- ZnGe (P-1), on the lattice of AlGe: HSE06 calculated electronic band gap 0.00 eV
- Cd3S2Te (Imm2): evGW@r2SCAN calculated electronic band gap 1.77 eV
- In2Al2P3Sb (R3m), +2% biaxial strain in the (11-20) plane: LDA (remark: doubtful: the gap is so narrow that the bands may be crossed or inverted) calculated electronic band gap 0.07 eV
- AcScF$_6$ (R-3m), at 8 gigapascals: r2SCAN calculated electronic band gap 7.30 eV
- IrPt$_3$ (I4/mmm): HSE06 calculated electronic band gap 0.00 eV
- SiS (Cmc2$_1$), +2% equibiaxial strain in (010): HSE06+D3(BJ) (remark: doubtful) calculated electronic band gap 0.55 eV
- C (R-3m), +2.4% strain applied along the [0001] axis: r2SCAN+rVV10 calculated electronic band gap 0.00 eV; vs measured: unstrained C (diamond): band gap = 5.47 eV (near room temperature)
- CuAgWS$_4$ (I222): LDA calculated electronic band gap 1.32 eV
- ZrAs$_2$O$_6$F$_2$ (P-3m1): HSE06+D3 calculated electronic band gap 5.87 eV
- Cs$_2$GeCl$_5$I (I4mm), -0.75% equibiaxial strain in (110): BEEF-vdW calculated electronic band gap 1.04 eV
- Hf$_2$MoSiC$_4$ (P3m1), uniaxial ε_[1-100] = +2.25%, ε$_⊥$ = 0: HSE06 calculated electronic band gap 0.00 eV
- Ba$_2$InAlO$_5$ (Imma): rMS-RPBEl calculated electronic band gap 1.98 eV